Simulation summary

hybrid DFT (HSE06) run on tetragonal BeCN2 in I-4m2, #119 finished: calculated band gap = 5.07 eV
r²SCAN+rVV10 run on monoclinic EuHPO4 in P21/m, #11 (remark: the magnetic order is undecided) finished: magnetic moment per atom = 1.00 μB per atom
DFT (r2SCAN) run on cubic Fe4HfY in F-43m, #216 finished: magnetic moment per atom = 1.17 μB per atom
DFT (r2SCAN) run on tetragonal BeMgF4 in I41/amd, #141 finished: atomic volume = 9.6 Å3/atom